Calculated properties

At the transition-state theory on HSE06-D3(BJ)//r2SCAN+rVV10 level, the etch step (*Si)SiCl3 + Cl2(g) → *SiCl + SiCl4(g) (Cl2 breaking the last Si-Si back bond) on Si(111) with one H bonded to every outermost Si atom (1.15 nm² slab cell) (remark: r2SCAN+rVV10 missed its lab check on barriers; a lower path may exist) shows a log10(rate/s⁻¹) per free site, from the gas at 1 Torr and 25 °C of -16.4, a log10(rate/s⁻¹) per free site, from the gas at 1 Torr and 250 °C of -8.4, a log10(rate/s⁻¹) per free site, from the gas at 1 Torr and 600 °C of -3.9, a log10 k_ads→TS (s⁻¹) at 25 °C, adsorbed state as reactant of -10.7, a log10 k_ads→TS (s⁻¹) at 250 °C, adsorbed state as reactant of -1.0 and a log10 k_ads→TS (s⁻¹) at 600 °C, adsorbed state as reactant of 4.3.